Simulation summary

Within RPBE, nitrogen at the Σ17 (530)[001] symmetric tilt boundary of bcc W (one solute atom per 0.88 nm²) (remark: the same calculation in r2SCAN missed its lab check) is found to have a solute trapping energy at the most stable trap site relative to an interstitial site in bulk W, negative if trapped of -2.37 eV.